Calculated properties

compound	system	functional	remark	base-10 logarithm of the reaction probability per incident gas molecule at 300 °C, if not blocked by the layer
reaction Ru(acac)2(CO)₂* → Ru(CH₃C(O)CHC(CH₂)O)(acac)(CO)₂* + H* on Ru(0001) precovered with 5.7 NH per nm²	1.59 nm² cell, acac: acetylacetonate	harmonic transition-state theory on rev-vdW-DF2	this method missed its lab check on clean surfaces' barriers; any barrier to entering the layer is left out; may be too fast, as any rise to the separated fragments isn't counted	0.0